Crystal; Symmetry; Functional; Remark; net magnetization [μ_B/atom]
GaFe₃Li₄O₈; R3̄m; HSE; -; 0.94
ZnSr₂S₃; Pnma; r2SCAN+rVV10; -; 0.00
Chevrel-phase Mo₆SrS₈; -; r²SCAN; the magnetic order is undecided; 0.12
MnFe5Co6; Immm; r²SCAN; -; 2.39
Sr2MnZrO6; Fm-3m; r2SCAN+U; -; 0.00
C₆H₂N₂TeBr₂; P2₁/c; r²SCAN; -; 0.00
ilmenite-type SnCaO₃; -; r²SCAN; -; 0.00
AgAsO3; R-3; r²SCAN; -; 0.00
FeTlF₆; R3̄; r2SCAN+U; -; 0.00
SbSOF₉; Pnma; r2SCAN+rVV10; -; 0.00
ZnSb₂O₅; Pbca; r²SCAN; -; 0.00
Th₃SiBi₂; Fddd; r²SCAN; -; 0.00
AuLaO₂; P6₃/mmc; r²SCAN; -; 0.00
V₅KTe₈; C2/m; r2SCAN+rVV10; -; 0.71
Ra₂HBr₂F; P4/nmm; r²SCAN; -; 0.00
Al₃V₈; C2/m; r²SCAN; -; 0.00
TaAl₅N₆; C2/m; r²SCAN; -; 0.00
Al₂Ag₃Ba; P6/mmm; r²SCAN; -; 0.00
Al₃Co₄Fe; P4/mmm; r²SCAN; the magnetic order is undecided; 0.68
MnGe₂Se₄; Pnma; r2SCAN+rVV10; -; 0.00
ZnCN₂; I4̄2d; r²SCAN; -; 0.00
Nb₂B₃; Cmcm; r²SCAN; -; 0.00
CoRa₂Si₂O₇; C2/c; r2SCAN+U; -; 0.00
LiPN₂; I4̄2d; HSE; -; 0.00
RuCr; P6₃/mmc; r²SCAN; -; 0.00
BaTi5O11; P21/c; r2SCAN+U; -; 0.00
VAl₂F₉; P3̄m1; r2SCAN+U; the magnetic order is undecided; 0.17
Fe9Ti3O16; P-1; r2SCAN+U; -; 0.07
Al₂Ca₃P₄; C2/c; r²SCAN; -; 0.00
rocksalt YAs; Fm3̄m; r2SCAN+rVV10; -; 0.00
RuCo₃La₂Ge₄; P4̄m2; r²SCAN; -; 0.00
Zr9Ni11; I4/m; r²SCAN; -; 0.00